formula	space group	case	theory	remark	result	experiment
Ni2Ga2Sn	#164	(0001) plane strained biaxially by -4.5%	DFT-HSE06	-	lowest optical phonon at the zone centre (negative if imaginary) 132.6 cm⁻¹	-
Cs2AgAuTe2	#187	under uniaxial strain of -1% in the [0001] direction	PET-OMat-S+D3(BJ) (machine-learned potential)	-	lowest optical phonon at the zone centre (negative if imaginary) 32.80 cm⁻¹	-
Rb2ZnI3Cl	#71	-	DFT-PBEsol	-	lowest optical phonon at the zone centre (negative if imaginary) -47.31 cm⁻¹; mean electronic relative permittivity 3.962; long-wavelength refractive index (mean over directions) 1.990	-
Ag8SeF6	#148	-	DFT-PBEsol	-	lowest optical phonon at the zone centre (negative if imaginary) -30.34 cm⁻¹	-
MgMn2Hg2Te5	#44	-	MACE-MPA-0 (machine-learned potential)	not the ground state	lowest optical phonon at the zone centre (negative if imaginary) 24.29 cm⁻¹	-
MgCdInBi	#47	under uniaxial strain of -2.4% in the [001] direction	vdW-DF-C09	-	lowest optical phonon at the zone centre (negative if imaginary) 30.69 cm⁻¹	-
α-bismuth(III) oxide	-	pressure: 15 GPa	DFT-PBEsol	-	lowest optical phonon at the zone centre (negative if imaginary) 42.57 cm⁻¹; mean electronic relative permittivity 7.739; long-wavelength refractive index (mean over directions) 2.782	Bi2O3 (P21/c) at ambient pressure: refractive index = 2.45 (at 589 nm)
GaAl2PAs2	#119	-	GFN1-xTB (tight binding)	-	lowest optical phonon at the zone centre (negative if imaginary) 64.19 cm⁻¹	-
KLi2PO3S	Cm	-	DFT-r2SCAN	-	lowest optical phonon at the zone centre (negative if imaginary) 87.09 cm⁻¹; mean electronic relative permittivity 2.841; long-wavelength refractive index (mean over directions) 1.686	-
La2AuCu	Pm	-	DFT-PBEsol	-	lowest optical phonon at the zone centre (negative if imaginary) 63.93 cm⁻¹; electron-phonon coupling constant λ 0.718; electrons' mean free path at 300 K 3.257 nm	-
RuCu7	#225	-	DFT-PBEsol	-	lowest optical phonon at the zone centre (negative if imaginary) 102.4 cm⁻¹; electron-phonon coupling constant λ 0.199; electrons' mean free path at 300 K 8.979 nm	-
Mn2C	#140	-	DFT-r2SCAN	-	lowest optical phonon at the zone centre (negative if imaginary) 123.6 cm⁻¹	-